DFT results

monoclinic iridium platinum germanide (IrPtGe2) [P21/m], (001) face, 6.2 Å film; r2SCAN+SOC; work function Φ 4.61 eV
orthorhombic Mo-Pt-Ag compound Mo4Pt3Ag [Cmm2], neutral N interstitial defect, 32-atom cell, from the pure elements; r²SCAN; defect formation enthalpy ΔHf 0.14 eV